First-principles data

Q: What does r²SCAN give for the La-Ag-Au compound La$_{2}$AgAu$_{2}$ (P4/mbm, no. 127)?
A: The La-site field-gradient asymmetry parameter is 0.08.

Task: estimate the r²SCAN result for the La-Ru-Ir compound La$_{2}$Ru$_{3}$Ir (R-3m, no. 166).
Answer: Ru-site field-gradient asymmetry parameter 0.17

Q: What does r²SCAN give for RhPt3Si4 (Pm)?
A: The Rh-site field-gradient asymmetry parameter is 0.75.

Task: estimate the r²SCAN result for the strontium ruthenium iridium boride SrRuIrB$_{2}$ (I-4m2, no. 119).
Answer: B-site field-gradient asymmetry parameter 0.01

Task: estimate the r²SCAN result for La2NiIr4As3 (P-4m2).
Answer: La-site field-gradient asymmetry parameter 0.26

Q: What does r²SCAN give for the calcium lanthanum platinum silicide CaLaPtSi$_{3}$ (Fmmm, no. 69)?
A: The La-site field-gradient asymmetry parameter is 0.10.

Task: estimate the r²SCAN result for CaBi2RuO8 (P2/m).
Answer: Bi-site field-gradient asymmetry parameter 0.04

Q: What does r²SCAN give for the Ba-Sr-Zn compound Ba$_{4}$SrZn (P4/mmm, no. 123)?
A: The Sr-site field-gradient asymmetry parameter is 0.00 and the Zn-site field-gradient asymmetry parameter is 0.00.

Task: estimate the r²SCAN result for the V-Rh-Pt compound VRh$_{3}$Pt$_{2}$ (Cmmm, no. 65).
Answer: V-site field-gradient asymmetry parameter 0.14

Task: estimate the r²SCAN result for the Mo-Rh-Ir compound Mo$_{2}$RhIr$_{5}$ (Amm2, no. 38).
Answer: Rh-site field-gradient asymmetry parameter 0.01

Q: What does r2SCAN+rVV10 give for the thallium gold chloride TlAuCl$_{3}$ (C2/m, no. 12)?
A: The Tl-site field-gradient asymmetry parameter is 0.65.

Q: What does r²SCAN give for BaCaMg2Rh (P4/mmm)?
A: The Rh-site field-gradient asymmetry parameter is 0.10.

Q: What does r²SCAN give for Y$_{2}$FeRh$_{2}$Ir$_{2}$B$_{4}$ (Fmmm, no. 69)?
A: The Fe-site field-gradient asymmetry parameter is 0.56.

Q: What does r²SCAN give for the manganese iron germanide Mn$_{2}$FeGe$_{5}$ (P-4n2, no. 118)?
A: The Fe-site field-gradient asymmetry parameter is 0.50.

Q: What does r2SCAN+rVV10 give for the gallium tin bismuth telluride GaSnBiTe (R3m, no. 160)?
A: The Ga-site field-gradient asymmetry parameter is 0.00, the Sn-site field-gradient asymmetry parameter is 0.00, the Bi-site field-gradient asymmetry parameter is 0.00 and the Te-site field-gradient asymmetry parameter is 0.00.

Q: What does r2SCAN+rVV10 give for the silver iridium bromide AgIrBr$_{6}$ (C2/m, no. 12)?
A: The Ag-site field-gradient asymmetry parameter is 0.07, the Ir-site V$_{zz}$ is 11.5 ×10²¹ V/m², the Ir-site field-gradient asymmetry parameter is 0.26, the size of the Ir NMR quadrupolar coupling C$_{Q}$ is 227 MHz and the highest nuclear quadrupole resonance frequency of iridium is 115 MHz.